Simulation summary

atomic hydrogen on Mo(110), 8 H adatoms per cell (14.3 nm⁻²), the most weakly bound one in its preferred site while the rest remain adsorbed; rev-vdW-DF2; H z-coordinate relative to the top atoms of the clean slab (positive towards vacuum) 1.15 angstrom; shortest H–Mo distance 1.91 angstrom; distance from H to its nearest H neighbor in the adlayer 2.73 angstrom; Bader charge of the hydrogen atom -0.42 e
gaseous Cu(PH3), name: (phosphine)copper; r2SCAN-D4//ωB97X-D3(BJ) (remark: not checked against measurements); vertical ionization potential 6.22 eV; adiabatic IP 6.11 eV; EA (vertical) 0.39 eV; AEA (anion consists of loosely bound fragments) 0.70 eV; VDE of the anionic complex of weakly interacting fragments 1.40 eV
c-In2O3, chromium-on-indium substitution, charge 0, spin 3/2, on the In site with 6 O at a mean 2.18 Å, about S6 symmetry, nucleus: O with 1 Cr at 2.05 Å and 3 In at 2.16 to 2.23 Å, 2.05 Å from the atom with the most spin, mean of 6 alike; r2SCAN on HSE06 geometries; ¹⁷O NQCC 1.53 MHz; Voronoi spin population of the atom 0.009 electrons
clean Si(100)-p(2×2) with buckled dimers, O atom (bonded to C; 4.1 Å above the adsorbate-free surface's top heavy atom) of intact adsorbed Mo(CO)6, surface coverage 0.85 nm⁻²; HSE06 ΔSCF on r2SCAN+rVV10 geometries (remark: its lab check passed, but had no case like this; at best metastable, as a reacted form is lower; less sure, as electrons probably drifted into a level that the hole pulls down); O 1s binding energy (referenced to the vacuum level of the adsorbate-free surface, calibrated to one measured line) 539.01 eV
the aqueous equilibrium [LaF(H2O)8]²⁺ + F⁻ ⇌ [LaF2(H2O)6]⁺ + 2 H2O; PBE0-D3(BJ)/SMD//B3LYP-D4 with no outer waters (remark: the same calculation in ωB97M-V/SMD missed its lab check; the method's mean absolute error on like measurements is 8.8 log units); lg K for complex formation at 25 °C 14.6
gaseous InH3(OMe2)⁻, doublet, in loosely held pieces, anion of: (dimethyl ether)trihydridoindium; ωB97X-D3(BJ); zero-point energy correction 2.620 eV
loss of one F atom from adsorbed AlClF2 to the Al/Rh-terminated RhAl(110) surface, leaving AlClF* and F*; r2SCAN+rVV10//rev-vdW-DF2 (remark: the same calculation in rev-vdW-DF2 missed its lab check); forward barrier Ea,fwd, referenced to the adsorbed reactant 0.71 eV; transition-state energy relative to the gas-phase reactant -1.58 eV
low-density a-InGaZnO4 (ρ = 5.24 g/cm³), O atom (bonded to 2 In and 2 Ga; to 1 In and 2 Ga without the defect; 3.84 Å from the defect) at interstitial H (charge -1; as a hydroxyl; nearest metals In at 2.4 Å, In at 2.5 Å, Zn at 2.6 Å, Zn at 2.8 Å and Ga at 3.1 Å); HSE06 on r2SCAN geometries (remark: such values missed their lab check; a learned potential made the glass; metals trap two of the electrons, and in HSE06 such forms are almost never as stable as charge +1; includes a lasting rearrangement of the glass); nuclear quadrupole coupling constant C_Q of ¹⁷O -4.79 MHz
amorphous multicomponent oxide with In, Ga and Zn cations in a mole ratio of 5:1:3, O atom (bonded to 2 In and 2 Zn; 3.16 Å from the defect) at an O vacancy holding one H (charge +1; as H on metal; the missing O was bonded to 3 In and 1 Zn; nearest metals In at 1.9 Å, In at 2.5 Å, In at 2.5 Å, Zn at 2.6 Å and In at 3.3 Å); LAK on r2SCAN geometries (remark: such values missed their lab check; a learned potential made the glass; includes a lasting rearrangement of the glass); nuclear quadrupole coupling constant C_Q of ¹⁷O -1.74 MHz
InN (P63mc), 30° Shockley partial dislocation on the basal plane, Burgers vector 1/3⟨1-100⟩, line along ⟨11-20⟩, glide plane (0001), core structure: glide set, unreconstructed, dipole array with cores 17 Å apart; r²SCAN (remark: not checked against measurements; the cell has little or no gap, so it may not be converged); minimum bond angle at the In core 96 deg; widest bond angle at the indium core 130 deg
alpha-quartz SiO2 (P3221), copper at an interstitial site, overall spin moment 0 μB when the defect charge is +1, 1 μB when it is 0; DD-r2SCAN (remark: one charge is never the lowest (negative U); from an extrapolated curve; such values missed their lab check); Franck–Condon energy EFC in final charge state 0, from the ground-state geometry of initial charge state +1 1.76 eV
theta-Al2O3, hydrogen at an interstitial site, lowest-energy configuration for each charge state; HSE (remark: not checked against measurements); relaxation volume for q = +1, EF at the VBM 2.5 Å³; relaxation volume in charge state +1 with the Fermi level at the conduction band minimum 9.8 Å³; dΔE_f/dε for (001) in-plane biaxial strain (positive in tension), q = +1, εF = 0 at the VBM -69 meV/%; strain sensitivity of the charged-state formation energy at the VBM, q = +1, uniaxial tensile stress along [100], signed per unit tensile strain -33 meV/%
benzene adsorbed on β-Si3N4(0001) with 6.0 NH2 and 6.0 NH per nm², molecular adsorption, coverage 0.67 nm⁻²; r2SCAN+rVV10 (remark: not checked against measurements); adsorption energy E_ads (negative = exothermic) -0.37 eV
peroxo species hosting self-trapped holes (charge state +2) in amorphous In-Ga-Zn-O (cation composition 1:2:1), Fermi level at the conduction band minimum, against the perfect film; r²SCAN (remark: a learned potential made the glass; not checked against measurements, and a related check on crystals missed); standard deviation over sites at the top of the valence band of the formation energy (charge +2) 0.47 eV
LuNiPb (P-62m), DFT-r2SCAN optimised crystal structure; LAK + Boltzmann transport with a constant mean free path (remark: the same calculation in r2SCAN missed its lab check; so anisotropic that a polycrystal's value can lie far from the mean); apparent carrier concentration from the magnitude of the mean Hall coefficient at 295 K 0.429 ×10²² cm⁻³; μH(295 K) per nm of mean free path 6.21 cm2/V·s
Ru(acac)2* → Ru(CH3C(O)CHC(CH2)O)(acac)* + H* on Ru(0001), acac: acetylacetonate; RPBE//rev-vdW-DF2; forward barrier Ea,fwd, referenced to the adsorbed reactant 0.34 eV
Ba-doped polar orthorhombic ZrO2 (Pca2₁) with Ba on 6.25% of cation sites and charge-compensating vacancies on 3.12% of O sites, (111) film, 0% epitaxial strain, one Zr30Ba2O62 SQS supercell; LDA (remark: not checked against measurements); a-axis lattice parameter 5.256 angstrom; lattice parameter b 5.008 angstrom; unit-cell parameter c 5.084 angstrom
AlMe3 adsorbed on Cu(100), with half a layer of Cl in fourfold hollows (c(2×2)), coverage 0.99 per nm², intact; vdW-DF2 (remark: not checked against measurements; may include a relaxation of the slab itself); E(adsorbate/surface) − E(surface) − ½E(Al2Me6) -0.24 eV
bare rutile SnO2(110), reaction Sn* + 4 HCOOH(g) → Sn vacancy holding 4 H + Sn(HCOO)4(g) at a top Sn atom (originally bonded to 5 O), 1.29 nm² cell; RPBE//r2SCAN+rVV10 (remark: r2SCAN+rVV10 missed its lab check on which materials etch; sensitive to the slab's thickness; the last uptake includes an O atom's return to its site); ΔE_overall per atom removed -1.21 eV
monoclinic ZrO2, vacant oxygen site, at the O site with 3 Zr neighbors (average distance 2.09 Å), spin moment 0 μB in the +2 charge state and 1 μB in the +1 charge state; HISS (remark: this method missed its lab check); (2+/+) thermodynamic transition level above the valence band edge 4.29 eV; (2+/+) thermodynamic transition level below the conduction band edge 1.85 eV
zinc-blende Si0.5Ge0.5, pair made of a vacant germanium site and a vacant silicon site, atomically ordered alloy, global-minimum geometry for each charge state q; DD-r2SCAN (remark: the spin is unsure; not checked against measurements); relaxation volume for q = -2, EF at the VBM -25.7 Å³; relaxation volume in charge state -2 with the Fermi level at the conduction band minimum -20.4 Å³; dΔE_f/dε for (001) in-plane biaxial strain (positive in tension), q = -2, εF = 0 at the VBM 180 meV/%; minimum ∂E_form/∂ε over orientations, uniaxial tension along [110] with lateral relaxation, charge state -2, Fermi level at Ev 64 meV/%; upper limit over orientations of the formation energy vs. tensile strain slope, uniaxial stress along [110], charge -2, Fermi energy at the valence band edge 110 meV/%
gaseous PH2(CF3), name: (trifluoromethyl)phosphine; binary-encounter-Bethe (BEB) theory on Hartree-Fock orbitals with an ωB97M-V threshold (remark: not checked against measurements); peak value of the total electron ionisation cross-section Q_ion 7.75 Å²; electron impact energy at maximum σ_ion 96 eV
TiI4 adsorbate on the Si termination of TiSi(210) (axis convention b < c < a); detailed balance with unit sticking on rev-vdW-DF2 (remark: this method missed its lab check on binding energies); log10 of the thermal desorption rate constant k_des in s⁻¹ at 200 °C -14.9; log10 of the thermal desorption rate constant k_des in s⁻¹ at 300 °C -9.3; log10 of the thermal desorption rate constant k_des in s⁻¹ at 400 °C -5.4
amorphous In-Zn oxide (In:Zn = 1:1), Zn atom (bonded to 4 O; 2.89 Å from the defect) at interstitial H (charge +1; as a hydroxyl; nearest metals In at 2.5 Å, In at 2.7 Å, In at 2.7 Å, Zn at 2.8 Å and Zn at 2.9 Å); HSE06 on r2SCAN geometries (remark: such values missed their lab check; a learned potential made the glass; includes a lasting rearrangement of the glass); QCC C_Q for Zn-67 -9.7 MHz